DFT results

Calculations on copper gold tantalum selenide (CuAuTa$_2$Se$_5$) (P2/m, monoclinic) with r²SCAN+rVV10 yield a V/N of 22.9 Å³ per atom.

Calculations on yttrium ruthenium gallium antimonide (YRuGaSb$_3$) (P4mm, tetragonal) with r²SCAN+rVV10 yield a V/N of 22.9 Å³ per atom.

Calculations on ruthenium oxide (RuO$_3$) (P2$_1$2$_1$2, orthorhombic) with r²SCAN+rVV10 yield a V/N of 12.1 Å³ per atom.

Calculations on the V-W-Sn compound VWSn$_2$ (Pmma, orthorhombic) with DFT-r2SCAN yield a V/N of 23.0 Å³ per atom.

With r²SCAN+U, we obtain for ZnSc2CrO6 (Ibca) a V/N of 11.0 Å³ per atom.

Calculations on orthorhombic Ag2O5RuSc (Pnma, #62) with DFT-r2SCAN yield a V/N of 12.8 Å³ per atom.

With DFT-r2SCAN, we obtain for vanadium chromium germanide (VCrGe$_2$) (Pnma, orthorhombic) (no spin) a V/N of 14.7 Å³ per atom.

With HSEsol, we obtain for indium molybdenum oxide (In$_3$MoO$_6$) (R3, rhombohedral) a V/N of 12.2 Å³ per atom.

Calculations on BiAsS3 (Pmc21) with r²SCAN+rVV10 yield a V/N of 23.7 Å³ per atom.

Calculations on Ti2B2N (R-3m) with DFT-r2SCAN yield a V/N of 8.9 Å³ per atom.

With r²SCAN+rVV10, we obtain for Cs$_2$MnGaO$_8$H$_4$ (P1, triclinic) (no spin) a V/N of 15.0 Å³ per atom.

Calculations on palladium ruthenium oxide (PdRu$_2$O$_4$) (P2$_1$/c, monoclinic) with DFT-r2SCAN yield a V/N of 11.3 Å³ per atom.